First-principles data

Compound & Symmetry & Theory & Result \\
\hline
tetragonal LuScSb$_2$ & I4$_1$/amd & r2SCAN+rVV10 & formation energy per atom -1.16 eV per atom \\
In5Se7 & R-3 & r2SCAN+rVV10 & D$_{calc}$ 6.11 g cm⁻³; energy relative to the most stable decomposition products 20 meV atom⁻¹; E$_{coh}$ 3.33 eV per atom; electronic DOS g(E$_F$) 0.18 per eV per atom \\